formula & symmetry & system & theory & remark & result \\
\hline
orthorhombic ordered Cd0.5Zn0.5S & Pmm2, #25 & V_Cd⁰ defect (site 1 of 2), simulation box of 24 atoms & r2SCAN meta-GGA & doubtful: the moment doesn't fit the electron count, so bands are partly filled on this k-mesh & total magnetization of the cell 1.557 Bohr magnetons; maximum local spin moment 0.219 Bohr magnetons \\
tetragonal F2HTl & I4/mcm, #140 & (1 0 0) surface, 14.6 Å thin film & r2SCAN meta-GGA & - & electron affinity (EA) 3.02 eV \\
tetragonal Zn7Al intermetallic & I4/mmm, #139 & (1 0 0) surface, 3.9 Å thin film & HSE06 hybrid DFT & - & N(E) within ~0.2 eV of EF 0.362 states/eV per atom \\
orthorhombic ordered EuZn2Si1.5Ge0.5 & Amm2, #38 & - & GGA-PBEsol & - & V/N 17.8 A^3/atom \\